First-principles data

According to r2SCAN, W3Ge2Si4 (I4/mmm) (+2.25% biaxial strain in the (001) plane) has an electronic density of states near the Fermi level (within about 0.2 eV) of 0.096 states/eV per atom. At the r2SCAN level, TiW (R3) shows a V/N of 16 Å^3/atom. According to PBE, Cd4SSe2Te (Pm) (uniaxially strained by +1.5% along [010], zero transverse strain) has a calculated E_g (direct) of 0.269 eV. At the PBE+U level, EuSmCo10 (Pmmm) shows a formation energy from the elements of 0.0 eV atom⁻¹. At the PBE+D3(BJ) level, HfZrS4 (C2/m) (+1% biaxial strain in the (100) plane, other dimensions held) shows a m_h* (harmonic average over directions) of 0.671 m_0, an energy relative to the unstrained structure of 2.083 meV atom⁻¹ and a direction-averaged in-plane stress σ_ip (positive for tension) of 1.625 GPa. According to PBE, YGaO3 (R-3c) (remark: without LO-TO splitting) has a top zone-centre optical mode of 671 cm⁻¹. According to PBE, SrSc2TiO6 (Imm2) (at the lattice parameters of BaSc2TiO6) has a calculated E_g (direct) of 3.038 eV. According to LDA, InAlP2 (P3m1) has a V/N of 22 Å^3/atom. At the SCAN level, Si4Ge3C (P-43m) shows an electronic density of states near the Fermi level (within about 0.2 eV) of 0.039 states/eV per atom. At the r2SCAN+rVV10 level, In2BiF (P4/nmm) ((001)-plane biaxial strain: -0.8%) shows an electronic density of states near the Fermi level (within about 0.2 eV) of 0.243 states/eV per atom. At the PET-MAD-S 1.6 (machine-learned potential) level, Al (Fm-3m) shows a Hill-averaged shear modulus G_H of 31.26 GPa, a Young's modulus (Voigt–Reuss–Hill average) of 83.36 GPa, an elastic constant C11 of 115.2 GPa, an elastic constant C12 of 67.53 GPa and an elastic constant C44 of 37.45 GPa. Experiment gives it a shear modulus of 26.2 GPa (fcc), a Young's modulus of 69 GPa (wire), a C11 of 108.2 GPa (single crystal, 293 K, isothermal), a C12 of 60.7 GPa (300 K) and a C44 of 28 GPa (fcc). According to optB86b-vdW, CoNiGeSi (Pmm2) ((100)-plane biaxial strain: -2%) (remark: doubtful: it relaxed to a cell whose proportions differ from the given one's by over 8%) has an electronic density of states near the Fermi level (within about 0.2 eV) of 0.572 states/eV per atom, a ⟨v_F⟩ of 3.043 10⁵ m/s, an energy relative to the unstrained structure of 5.140 meV atom⁻¹ and a direction-averaged in-plane stress σ_ip (positive for tension) of -3.351 GPa.